DFT results

Compound  Symmetry  Theory  Result
NpZr3N6  R-3  DFT (r2SCAN)  ab-plane effective electron mass 1.4 m_0; electron mass parallel to the c-axis 0.58 m_0
ordered Sc0.25Al0.75N  Cm  DFT (r2SCAN)  b-axis electron effective mass 0.31 m_0; electron effective mass at 8° from the normal to the ab plane 0.32 m_0; me* (8° from [100]) 0.41 m_0
LiNiF4  C2/m  r²SCAN+U  b-axis electron effective mass 0.82 m_0; me* at 18° from [101] 2.2 m_0; me* at 23° from [10−1] 30 m_0
TlScF4  C2/c  DFT (r2SCAN)  b-axis electron effective mass 0.71 m_0; effective mass mn* for electrons 5° away from the c axis 1.0 m_0; electron effective mass m* along a direction tilted 5° from the reciprocal axis a* 2.6 m_0
Na3U3NpN8  R-3m  DFT (r2SCAN)  ab-plane effective electron mass 5.2 m_0
Sr2CdP2  Cmc21  r²SCAN+rVV10  electron mass parallel to the c-axis 0.19 m_0; b-axis electron effective mass 0.21 m_0; electron effective mass me* along the a direction 0.26 m_0
Na2LiZnCl5  Cmc21  DFT (r2SCAN)  electron effective mass me* along the a direction 0.33 m_0; electron mass parallel to the c-axis 0.47 m_0; b-axis electron effective mass 0.83 m_0
Li2GeTeO6  R3  DFT (r2SCAN)  ab-plane effective electron mass 0.50 m_0; electron mass parallel to the c-axis 0.76 m_0